Computed values

orthorhombic K2ZrO3 [#62] by r2SCAN => ρ_calc 3.38 g/cm^3, energy above the convex hull of competing phases -27 meV atom⁻¹, atomisation energy per atom 5.34 eV atom⁻¹ [experiment: density 3.3 g/cm³ (single crystal, X-ray density, X-ray diffraction)]